crystal & symmetry & case & theory & atomic volume [A^3/atom] \\
\hline
HfW3Mo2N6 & P-3m1 & -2% biaxial strain in the (0001) plane & DFT-PBEsol & 9.8 \\
orthorhombic Mo$_{3}$WS$_{8}$ & Pmm2 & (010) in-plane biaxial strain of +0.8% & PBE+D3(BJ) & 17.5 \\